{"formula": "RuPrBa2O6", "sg": "C2/m, monoclinic", "xc": "r2SCAN shifted to the HSE06 gap", "refractive index extrapolated to infinite wavelength": 2.24, "ε_∞": 5.02, "refractive index at 589 nm": 2.37, "birefringence in the long-wavelength limit": 0.027, "optical anisotropy Δn (589 nm)": 0.049, "E_onset (direct absorption, α = 1/μm) [eV]": 2.98}
{"formula": "MnSe (manganese selenide)", "sg": "P4/nmm, tetragonal", "xc": "r2SCAN+rVV10 shifted to the HSE06 gap", "refractive index extrapolated to infinite wavelength": 2.51, "ε_∞": 6.32, "refractive index at 589 nm": 2.72, "birefringence in the long-wavelength limit": 0.282, "optical anisotropy Δn (589 nm)": 0.380, "Abbe number V_d": 8.3, "measured": "MnSe (Fm-3m): refractive index = 2.83 (extrapolated to infinite wavelength); MnSe (α, Fm-3m): electronic permittivity = 8 (between 0.1 and 1.0 eV, infrared reflectivity dispersion analysis)"}
{"formula": "La2PdN2", "sg": "I4/mmm", "xc": "r2SCAN shifted to the HSE06 gap", "refractive index extrapolated to infinite wavelength": 3.79, "ε_∞": 14.4, "refractive index at 589 nm": 3.34, "birefringence in the long-wavelength limit": 0.789, "optical anisotropy Δn (589 nm)": 0.064, "E_onset (direct absorption, α = 1/μm) [eV]": 0.66}
{"formula": "HgAgPO4", "sg": "Fdd2, orthorhombic", "xc": "r2SCAN shifted to the HSE06 gap", "refractive index extrapolated to infinite wavelength": 1.95, "ε_∞": 3.79, "refractive index at 589 nm": 2.03, "birefringence in the long-wavelength limit": 0.079, "optical anisotropy Δn (589 nm)": 0.070, "E_onset (direct absorption, α = 1/μm) [eV]": 2.54}